Calculated properties

monoclinic ordered Rb0.5K0.5InI2 in P2/m was studied in r2SCAN+rVV10, where its m*_DOS (electrons) equals 0.49 m_e, its NC (300 K) equals 8.7e+18 cm^-3, its energy difference between the first and second conduction bands equals 0.56 eV, its hole eff. mass equals 3.0 m_e, its density of states effective mass of holes equals 6.2 m_e and its hole effective density of states (Nv) at room temperature equals 3.9e+20 cm^-3.

Within r²SCAN, orthorhombic Fe5Ni in Cmmm is found to have an ε2 at 3 eV excluding the intraband (Drude) term of 14 and an ε2 at 5 eV excluding the intraband (Drude) term of 5.6.

YF3 in P63cm was studied in r2SCAN+SOC, where its SOC-corrected r2SCAN band gap equals 8.51 eV.

Within r2SCAN+rVV10, trigonal CaHfBr6 in P-31m is found to have an energy offset between the first and second valence bands of 0.31 eV.

Within r²SCAN, Mg5Zn4 in P63/mcm is found to have a minimum Mg–Zn interatomic distance of 2.74 Å and a shortest Mg–Mg distance of 2.86 Å.

Within r2SCAN+rVV10, rhombohedral La2FeCo in R3m is found to have an ε2 at 3 eV excluding the intraband (Drude) term of 15 and an ε2 at 5 eV excluding the intraband (Drude) term of 5.5.

Within r²SCAN, orthorhombic Ca3MoN4 in Pnma is found to have an effective mass of electrons of 0.89 m_e.

Within r²SCAN, cubic Cs2KRhF6 in Fm-3m is found to have an E_form of -2.7 eV/atom.

monoclinic Tl2YBiSe4 in P2/m was studied in r2SCAN+rVV10, where its m*_DOS (electrons) equals 0.28 m_e, its NC (300 K) equals 3.8e+18 cm^-3, its energy difference between the first and second conduction bands equals 0.42 eV, its hole eff. mass equals 0.38 m_e, its density of states effective mass of holes equals 0.39 m_e and its hole effective density of states (Nv) at room temperature equals 6e+18 cm^-3.

Within r²SCAN, tetragonal ordered LaIr2As0.5P1.5 in P-4m2 is found to have a computed band gap with SOC of 0.00 eV.

orthorhombic SrHg2 in Imma was studied in r²SCAN, where its shortest Hg–Hg distance equals 2.90 Å and its minimum Sr–Hg interatomic distance equals 3.47 Å.

Within r2SCAN+rVV10, monoclinic K2CdPuS4 in P2/m is found to have a m*_DOS (electrons) of 3.7 m_e, a NC (300 K) of 1.8e+20 cm^-3, a spacing of the two lowest conduction bands in the spin channel of the CBM of 0.02 eV, an energy offset to the CBM of the other spin channel of 1.32 eV, a hole eff. mass of 0.94 m_e and a density of states effective mass of holes of 1.6 m_e.

Within r²SCAN, tetragonal Ru2VGa in P4/mmm is found to have a reflectivity for light of wavelength 450 nm of 63 %, a reflectivity for light of wavelength 550 nm of 60 %, a reflectivity for light of wavelength 633 nm of 58 % and a reflectivity for light of wavelength 650 nm of 57 %.

rhombohedral Na3Li3MnBr8 in R-3m was studied in r2SCAN+U+rVV10, where its energy above the convex hull equals 7 meV/atom and its ρ equals 3.61 g/cm^3.

Within r²SCAN, orthorhombic La4Au3In in Pmm2 is found to have a N(EF) of 0.82 per eV per atom.

orthorhombic CaCu3Ge in Cmcm was studied in r²SCAN, where its ε2 at 3 eV excluding the intraband (Drude) term equals 6.2 and its ε2 at 5 eV excluding the intraband (Drude) term equals 6.4.